Calculated properties

borophosphosilicate glass (Si<sub>28</sub>B<sub>6</sub>P<sub>4</sub>O<sub>75</sub>, B:P:Si = 3:2:14), reaction B-O + HCl → B-Cl + H-O of one molecule with one B-O bond, mean over 3 typical bonds / r2SCAN on r2SCAN+rVV10 geometries (remark: the same calculation in r2SCAN+rVV10 missed its lab check on reaction energies; the glass is a bond-switching model; at some sites the attacked bond doesn't fully break) / reaction energy relative to the gas-phase molecule and the pristine glass (negative = exothermic): 0.73 eV